| formula | symmetry | case | method | remark | result | measured |
|---|---|---|---|---|---|---|
| LN-type ZnTiO3 | - | -4.5% axial strain along [0001] at fixed cross-section | TPSSh | - | theoretical smallest direct gap 4.016 eV | unstrained ZnTiO3 (R-3): band gap = 3.06 eV |
| BaMgTe2 | R-3m | - | BLYP | doubtful: it includes the strain energy of another functional's geometry | formation energy -1.3 eV/atom | - |
| ZnCN2 | I-42d | - | r²SCAN | - | formation energy -0.2 eV/atom | - |
| Ag2Al5 | C2/m | - | GGA-PBEsol | - | lowest Γ-point phonon frequency excluding acoustic modes (imaginary reported as negative) 65.42 cm-1; dimensionless electron–phonon coupling λ_el-ph 0.492; electron MFP at 300 K 11.03 nm | - |
| KAlPH | P63mc | - | HSE | - | theoretical smallest direct gap 3.735 eV | - |
| CaCu3Si | I4mm | - | HSE | - | theoretical band gap 0.0 eV | - |
| Ag2Ni3As | R-3m | - | r²SCAN | - | density of electronic states g(E) within roughly 0.2 eV on either side of the Fermi level 0.636 states/eV per atom; Drude ħω_p (rms average over x, y and z) 3.714 eV; ħω_p,ab 3.538 eV; c-axis Drude plasma frequency 4.045 eV; mean ρ_0 × λ over crystal directions 12.76 10⁻¹⁶ Ω m²; in-plane ρλ product 12.76 10⁻¹⁶ Ω m² | - |
| AgMnCdAlO4 | I-4 | - | GGA-PBEsol | - | mean atomic volume 13 Å³ per atom | - |
| Li3TaO4 | C2/m | -2% biaxial strain in the (001) plane | GGA-PBEsol | - | strain energy 6.083 meV per atom; average in-plane stress (σ_xx + σ_yy)/2 (tensile > 0) -5.003 GPa | - |
| NbO | Pm-3m | - | r²SCAN | - | a 4.217 Å; density ρ 7.233 g/cm3; ⟨d_NN⟩ 2.109 Å; min. O–1NN distance 2.109 Å; maximum first-shell bond length around oxygen 2.109 Å | a = 4.2 Å (NaCl type with ordered vacancies, at 1:1 composition, vacancies on both sublattices), density = 7.3 g/cm³ (cubic, theoretical density) |
| rock-salt SnTe | Fm-3m | +2% uniaxial strain along [110] | PET-MAD-S 1.6 (machine-learned potential) | without LO-TO splitting | highest phonon wavenumber at q = 0 (without LO–TO splitting) 20 cm-1 | unstrained SnTe (rock salt, Fm-3m): zone-centre TO phonon = 3.2 meV (4 K) |
| RuIr3 | Cmmm | - | vdW-DF-cx | - | theoretical band gap 0.0 eV | - |
| CuAlSSe | Cc | - | DFT-LDA | - | average electron effective mass 0.16 m_0 | - |
| TiAgB | Cmcm | - | r²SCAN | - | lowest Γ-point phonon frequency excluding acoustic modes (imaginary reported as negative) 142.6 cm-1 | - |
| Li2Ba2PAs | P-6m2 | - | CAM-B3LYP | - | theoretical band gap 4.2 eV | - |
| NbNi3 | Pmmn | (010)-plane biaxial strain: -1.6% | HSE | - | density of electronic states g(E) within roughly 0.2 eV on either side of the Fermi level 0.409 states/eV per atom; strain energy 8.569 meV per atom; average in-plane stress (σ_xx + σ_yy)/2 (tensile > 0) -7.144 GPa | - |
| CaCd2Sb2 | P-3m1 | - | PET-OMAD-S (machine-learned potential) | - | VRH shear modulus G 18.27 GPa; VRH Young's modulus 48.11 GPa; elastic constant C11 82.18 GPa; elastic constant C12 35.02 GPa; elastic constant C13 24.12 GPa; elastic constant C33 66.64 GPa | - |
| BaCoIn3 | Pm-3m | - | r²SCAN | - | formation energy -0.3 eV/atom | - |
| Ta4Pd | Fmmm | - | GGA-PBEsol | without LO-TO splitting | highest phonon wavenumber at q = 0 (without LO–TO splitting) 186 cm-1 | - |
| MgNi3S4 | P-43m | +3% shear strain between [001] and [110] | r2SCAN+rVV10 | - | density of electronic states g(E) within roughly 0.2 eV on either side of the Fermi level 0.779 states/eV per atom; strain energy 1.225 meV per atom; shearing stress (τ) 0.756 GPa | - |
| Mg2CuAlSe4 | I-42m | (100)-plane biaxial strain: -3% | GGA-PBEsol | - | mean atomic volume 23 Å³ per atom | - |
| Na4H4TeS3 | Cm | - | r²SCAN | doubtful: two programs disagree under PBEsol | lowest Γ-point phonon frequency excluding acoustic modes (imaginary reported as negative) -275.8 cm-1 | - |
| MgPtPd2 | P4/mmm | (001)-plane biaxial strain: +2% | GGA-PBEsol | - | density of electronic states g(E) within roughly 0.2 eV on either side of the Fermi level 0.970 states/eV per atom; average Fermi velocity 3.674 10⁵ m/s; strain energy 4.077 meV per atom; average in-plane stress (σ_xx + σ_yy)/2 (tensile > 0) 2.243 GPa | - |
| HfZrTi2As2 | I4mm | P = 10 GPa | r²SCAN | - | mean atomic volume 16 Å³ per atom | - |